Simulation summary

Within DFT (r2SCAN), PuCrRbO6 (P21) is found to have a distance to the next valence band of its spin of 0.00 eV and a distance to the valence top of the other spin of 0.10 eV.
Within hybrid DFT (HSE06), CrMn3Li2O8 (C2/m) is found to have a theoretical band gap of 2.01 eV.
MnBi3S6 (P21/m) was studied in DFT (r2SCAN), where its mean spins with what they induce (Mn) equals 4 μB.
Within DFT (r2SCAN), RhLa2Si (Amm2) is found to have an interband ε2 (3 eV) of 12 and an interband ε2 (5 eV) of 7.9.
Sn2Pd2Ca (C2/m) was studied in DFT (r2SCAN), where its states at the Fermi level per eV per atom of its element (Ca 3d) equals 0.23, its states at the Fermi level per eV per atom of its element (Pd 4d) equals 0.17, its states at the Fermi level per eV per atom of its element (Sn 5s) equals 0.054 and its states at the Fermi level per eV per atom of its element (Sn 5p) equals 0.37.
Within DFT (r2SCAN), InPd5As (P4/mmm) is found to have an interband ε2 (0.5 eV) of 29, an interband ε2 (0.75 eV) of 41, an interband ε2 (1 eV) of 76, an interband ε2 (1.25 eV) of 46, an interband ε2 (1.5 eV) of 34 and an interband ε2 (2 eV) of 27.
Within DFT (r2SCAN), SrAg2SiSe2S2 (C2) is found to have an electron mass (at 5° from c) of 0.18 m_e, an electron mass (along b) of 0.28 m_e and an electron mass (at 5° from the normal to the bc plane) of 0.43 m_e.
K3TiO3(NH2) (P-1) was studied in DFT (r2SCAN), where its electrons per atom (filled shells, K 3p) equals 6.0, its band centre from the valence band top (filled shells, K 3p) equals -12.04 eV, its electrons per atom (filled shells, Ti 3d) equals 2.2, its band centre from the valence band top (filled shells, Ti 3d) equals -1.58 eV, its electrons per atom (filled shells, O 2p) equals 5.1 and its band centre from the valence band top (filled shells, O 2p) equals -1.03 eV.
Al3PdRu2 (Cmmm) was studied in DFT (r2SCAN), where its shear modulus equals 122 GPa, its Young's modulus equals 305 GPa, its Poisson ratio equals 0.25, its density equals 8.02 g/cm³, its hydrostatic bulk modulus equals 207 GPa and its universal anisotropy index equals 0.01.
Within DFT (r2SCAN), ReTb3O7 (Amm2) is found to have a shear modulus of 74.6 GPa, a Young's modulus of 191 GPa, a Poisson ratio of 0.28, a density of 8.94 g/cm³, a hydrostatic bulk modulus of 135 GPa and a universal anisotropy index of 0.49.
Within DFT (r2SCAN), Mn3VZr2 (P63/mmc) is found to have a plasma frequency of 2.74 eV, a rms Fermi velocity of 2.70 ×10⁵ m/s, a resistivity times mean free path of 20.7 ×10⁻¹⁶ Ω m², a lowest plasma frequency of 2.57 eV, a highest plasma frequency of 3.04 eV and a resistivity times mean free path along best axis of 16.9 ×10⁻¹⁶ Ω m².
Cs2KBP2 (C2/m) was studied in r²SCAN+rVV10 shifted to the HSE06 gap, where its theoretical onset above band gap equals 0.15 eV, its onset of direct absorption at 10 per μm equals 2.92 eV, its direct absorption at 589 nm equals 0.00 per μm and its efficiency of an ideal solar cell 0.5 μm thick by direct absorption equals 8.3 %.